[r²SCAN+U] monoclinic Al2PuCmO6 [Cm, no. 8]: net magnetic moment = 2 μB per formula unit, net magnetization = 0.22 T
[r2SCAN meta-GGA] rhombohedral Nb6YKF18 [R3, no. 146]: K 3p electron count per atom (filled states) = 6.0, band center ε_3p − E_VBM of occupied K states = -14.12 eV, Y 4d electron count per atom (filled states) = 0.9, band center ε_4d − E_VBM of occupied Y states = -6.74 eV, Nb 4d electron count per atom (filled states) = 3.2, band center ε_4d − E_VBM of occupied Nb states = -3.37 eV
[r²SCAN+U] monoclinic PuNaO2 [C2/c, no. 15]: enthalpy of formation = -2.80 eV per atom
[r²SCAN+rVV10] monoclinic Rh2Y6AsTe3 [C2/m, no. 12]: cell volume per atom = 26.5 Å^3/atom
[r2SCAN meta-GGA] monoclinic RuAg3I2F6 [C2/m, no. 12]: mean local plus induced spin moment per Ru atom = 3 μ_B
[r2SCAN meta-GGA] monoclinic Lu2BaF8 [C2/m, no. 12]: cell volume per atom = 13.5 Å^3/atom
[HSE06 hybrid DFT] monoclinic Cu2Ge3O8 [C2/m, no. 12]: calculated direct band gap = 3.76 eV
[r²SCAN+rVV10] monoclinic GaLaI4 [C2/m, no. 12]: calculated smallest direct gap including spin–orbit coupling (SOC) = 1.71 eV